Simulation summary

HSEsol gives ScAgTe2 [R-3m] a magnetization M of 0.00 Bohr magnetons per atom.

r²SCAN gives Ca2MnGaO5 [Ima2] a magnetization M of 0.44 Bohr magnetons per atom.

r²SCAN gives Ca2BN2(N3) [Pmmm] a magnetization M of 0.00 Bohr magnetons per atom.

HSEsol predicts that CuK2P [Cmcm] has a magnetization M of 0.00 Bohr magnetons per atom.

PBE predicts that FeCa2BaTe4I [I4/mcm] has a magnetization M of 0.00 Bohr magnetons per atom.

r2SCAN+rVV10 predicts that Li2Ca3Zn2As4 [P-3m1] has a magnetization M of 0.00 Bohr magnetons per atom.

r²SCAN gives Al5Mn8Nb3 [I4/mmm] a magnetization M of 1.38 Bohr magnetons per atom.

HSEsol predicts that AlTlTe2 [I-42d] has a magnetization M of 0.00 Bohr magnetons per atom.

r²SCAN gives (CH4O)(Cl2) [P2_1] a magnetization M of 0.00 Bohr magnetons per atom.

PBE gives Cu4Nb5Si4 [I4/m] a magnetization M of 0.00 Bohr magnetons per atom.

r2SCAN+U predicts that V2CrCsO7 [P2/c] (remark: the magnetic order is undecided) has a magnetization M of 0.27 Bohr magnetons per atom.

r2SCAN+D4 gives RhBiTe [P2_13] a magnetization M of 0.00 Bohr magnetons per atom.

r2SCAN+rVV10 predicts that Pb4SeBr6 [Imm2] has a magnetization M of 0.00 Bohr magnetons per atom.

r²SCAN predicts that KDy(SO4)2 [P-3m1] (remark: 4f moments left out) has a magnetization M of 0.00 Bohr magnetons per atom.

r²SCAN predicts that MnCr2Si6 [Fmmm] has a magnetization M of 0.00 Bohr magnetons per atom.

r2SCAN+U predicts that Co3TiO6 [R3] has a magnetization M of 0.70 Bohr magnetons per atom.

r²SCAN gives skutterudite-type NiSb3 a magnetization M of 0.00 Bohr magnetons per atom.

r²SCAN predicts that Sr5B3O9Cl [C222_1] has a magnetization M of 0.00 Bohr magnetons per atom.

optB86b-vdW predicts that RuBr2Cl6 [P-1] has a magnetization M of 0.00 Bohr magnetons per atom.

r2SCAN+rVV10 gives HgTl2Te2 [Pbam] a magnetization M of 0.00 Bohr magnetons per atom.

r²SCAN predicts that MnNa2TeO6 [R3] has a magnetization M of 0.00 Bohr magnetons per atom.

r²SCAN gives Mg2DyLa [P4/mmm] (remark: 4f moments left out) a magnetization M of 0.00 Bohr magnetons per atom.

rev-vdW-DF2 gives GaTe2Se4Cl3 [Cm] a magnetization M of 0.00 Bohr magnetons per atom.

r²SCAN gives FeNa2TeO6 [C2/c] a magnetization M of 0.00 Bohr magnetons per atom.

r²SCAN predicts that Au2Y [Imma] has a magnetization M of 0.00 Bohr magnetons per atom.

r2SCAN+U gives CrReF7 [I4mm] a magnetization M of 0.00 Bohr magnetons per atom.

r2SCAN+rVV10 gives BiLiBr6 [R-3] a magnetization M of 0.00 Bohr magnetons per atom.

r2SCAN+U gives CrCuTl2Br6 [Fm-3m] a magnetization M of 0.00 Bohr magnetons per atom.

r2SCAN+rVV10 gives AlCu2PSe4 [I-4] a magnetization M of 0.00 Bohr magnetons per atom.

PBE gives SnMnAg2Se4 [I-42m] a magnetization M of 0.00 Bohr magnetons per atom.

r²SCAN predicts that YCs3F6 [P-1] has a magnetization M of 0.00 Bohr magnetons per atom.

PBE predicts that VMnLiF6 [P-31c] has a magnetization M of 0.33 Bohr magnetons per atom.